Task: estimate the SevenNet-0 (machine-learned potential) result for In2CO [I-42d].
Answer: c44 44.58 GPa and Poisson's ratio ν_H in the Hill approximation 0.354

Task: estimate the PET-OMat-S (machine-learned potential) result for Mg2CoAl3 [P63/mmc].
Answer: c44 52.33 GPa, Poisson's ratio ν_H in the Hill approximation 0.257, longitudinal sound speed in the polycrystalline material 6.815 km/s, isotropic aggregate V_S 3.900 km/s and Debye temperature from elastic constants 509.1 K